DFT results

According to HSE06 on r2SCAN geometries, a Zn atom (bonded to 4 O; 3.70 Å from the defect) at an O vacancy holding two H (charge +2; as one H on metal and a hydroxyl; the missing O was bonded to 2 In and 1 Zn; nearest metals Zn at 1.9 Å, In at 2.0 Å, In at 2.3 Å, In at 3.2 Å and In at 3.4 Å) in a-In-Zn-O (cation ratio In:Zn = 1:1) (remark: such values missed their lab check; a learned potential made the glass) has a quadrupole coupling C_Q of ⁶⁷Zn of 31.3 MHz. According to transition-state theory on RPBE//r2SCAN+rVV10, the reaction AlCl3(g) → AlCl2* + Cl* (dissociative adsorption) at two neighbouring atoms of a step's edge (bare C and bare C) on stepped (0001) surface of 4H-SiC (bilayer step height), all other surface sites capped by H (2.62 nm² supercell) (remark: r2SCAN+rVV10 missed its lab check on barriers; a higher saddle may lie on the way; a spin crossing wasn't calculated; the saddle covers only a later part of the step) has a log10 of the rate of crossing the barrier in s⁻¹ (from the gas at 1 Torr, per free site, 1600 °C) of 1.3, a log10 of the rate constant of crossing the barrier in s⁻¹ (from the start of the path, 1100 °C) of 11.6, a log10 of the rate constant of crossing the barrier in s⁻¹ (from the start of the path, 1350 °C) of 11.7 and a log10 of the rate constant of crossing the barrier in s⁻¹ (from the start of the path, 1600 °C) of 11.8.